Calculated properties

Compound & Space group & Case & Method & Energy to create one selenium vacancy on a crystal facet [eV] \\
\hline
Y$_2$Se$_3$ & R$\bar{3}$m, rhombohedral & element: Se & r2SCAN+rVV10 & 4.38 \\
CdI2-type HfSe$_2$ & - & element: Se & r2SCAN+D4 & 4.00 \\
Sr$_2$La$_2$Se$_5$ & P$\bar{3}$m1, trigonal & element: Se & r2SCAN+rVV10 & 4.27 \\
ThSe$_2$ & P$\bar{3}$m1, trigonal & element: Se & r2SCAN+rVV10 & 4.83 \\
GaHfSe3 & P63/mmc & - & r2SCAN+rVV10 & 4.08 \\